Simulation summary

formula & case & theory & remark & highest Γ-point phonon frequency [cm-1] \\
\hline
SnSSe & 2D sheet, in the unit cell of PtSSe & PET-OMAD-S (machine-learned potential) & without LO-TO splitting & 341 \\